DFT results

Compound; Symmetry; Theory; Remark; Magnetic moment per atom [Bohr magnetons per atom]
Cs2CuAuS3; Pmma, no. 51; r2SCAN meta-GGA; -; 0.00
C15 KBi2; -; r²SCAN+rVV10; -; 0.00
NaCaInAs2; Cmc21, no. 36; HSE06 hybrid DFT; -; 0.00
Ba2Sb; I4/mmm; r²SCAN+rVV10; -; 0.00
KTl2NbTe4; I-42m; r²SCAN+rVV10; -; 0.00
ScZrGe; I4/mmm, no. 139; r2SCAN meta-GGA; -; 0.00
TiTeSe; P2/m, no. 10; r2SCAN meta-GGA; -; 0.00
SmH3; I4/mmm; r2SCAN meta-GGA; 4f moments left out; 0.00